Simulation summary

According to SCAN, trigonal Mg₂SnTe₃ (P-3m1) has an electronic DOS in a window of about ±0.2 eV centered on the Fermi energy of 0.021 states/eV per atom.
According to HSE06, monoclinic Co₅B₂ (C2/c) (remark: doubtful) has an E_form of -0.13 eV/atom.
At the PET-OMat-S (machine-learned potential) level, tetragonal In₃B₂Sb₅ (I-4m2) shows a lowest optical-branch frequency at the BZ center (negative for an imaginary mode) of 27.32 cm-1.
According to MACE-MPA-0 (machine-learned potential), tetragonal BaCaCo₂Si₂ (P4mm) (remark: doubtful: it relaxed to a cell whose proportions differ from the given one's by over 8%) has a lowest optical-branch frequency at the BZ center (negative for an imaginary mode) of 81.37 cm-1.
According to HSE06, monoclinic Sc₄GeAsTe₂ (P2/m) has a lowest optical-branch frequency at the BZ center (negative for an imaginary mode) of 81.39 cm-1.
At the r2SCAN+D3(BJ) level, gamma-selenium(IV) oxide (Pmc2₁) ([001], [100] shear strain component = +1.8%) (remark: doubtful: the differences between the cells may be largely numerical noise or rounding) shows a conduction-band effective mass of 0.88 m₀.
At the vdW-DF-C09 level, alpha-tin(II) selenide (under uniaxial strain of +1.5% in the [001] direction, other dimensions fixed) shows a conduction-band effective mass of 0.22 m₀.
According to HSE06, trigonal ordered Sb₂Se₀.₅S₀.₅ (P-3m1) has a computed band gap of 0.00 eV.
According to r2SCAN, tetragonal NaCd₂AlTe₄ (I-42m) has an E_form of -0.68 eV/atom.
According to r2SCAN-L, rhombohedral Lu₂GeSe (R-3m) has an E_form of -1.40 eV/atom.
According to HSE06, monoclinic Li₄SiGeS₆ (Cm) ((001)-plane biaxial strain: +1.5%) has a computed band gap of 2.43 eV.
At the HSE06 level, Li2HgGeS2Se2 (Fmm2) (on the lattice of Li2HgSiS2Se2) shows a bulk modulus B of 44 GPa.
According to SevenNet-0 (machine-learned potential), monoclinic GaAl₄B₃As₈ (Cm) has a cell volume per atom of 19.7 Å³ per atom.
At the PET-OMat-S (machine-learned potential) level, MnZnF4 (Pnc2) (remark: not the ground state) shows a lowest optical-branch frequency at the BZ center (negative for an imaginary mode) of 94.78 cm-1.
At the sX-LDA level, Pb3Ge5Se2Te6 (Cm) (+1% uniaxial strain along [100]) shows a computed smallest direct gap of 0.641 eV.
According to PBEsol, orthorhombic LiCoN (Pmn2₁) ((010)-plane biaxial strain: +4.5%) has a computed band gap of 0.00 eV.
At the WC level, Pt2In (P63/mmc) (-2% biaxial strain in the (0001) plane) shows a cell volume per atom of 16.5 Å³ per atom.
According to LDA, Ga5Al3Se7S (P3m1) (at 1.5 GPa) has a hole effective mass (harmonic mean over directions) of 0.327 m₀.
According to PET-OMat-S (machine-learned potential), rhombohedral TiNb₃Co₇Ni (R3m) has a bulk modulus B of 194 GPa.
According to MACE-MPA-0 (machine-learned potential), rhombohedral NaAl₂TaO₆ (R-3) has a c44 of 27.98 GPa, a VRH Poisson's ratio of 0.317, a polycrystalline longitudinal sound velocity of 6.361 km/s, a transverse sound velocity vt of the polycrystalline aggregate of 3.292 km/s and a Debye temperature ΘD from the average sound velocity of 487.9 K.
At the HSE06 level, triclinic CdHg₂ZnS₄ (P1) shows an E − E(I-42m ordering) of 6.568 meV per atom.
According to r2SCAN, WCo2Al3 (P4/mmm) (remark: doubtful) has a Hill shear modulus of 67.95 GPa, an E_Hill of 182.4 GPa, a VRH Poisson's ratio of 0.343, a polycrystalline longitudinal sound velocity of 5.801 km/s, a transverse sound velocity vt of the polycrystalline aggregate of 2.839 km/s and a Debye temperature ΘD from the average sound velocity of 408.4 K.
According to r2SCAN, orthorhombic Pd₂As (Cmc2₁) ((001)-plane biaxial strain: -2.4%) has a computed band gap of 0.00 eV. Experiment gives unstrained Pd2As (phase not stated) a band gap of 0 eV (a metal, no gap).
According to PBEsol, cubic VRe (Pm-3m) has a cell volume per atom of 13.6 Å³ per atom.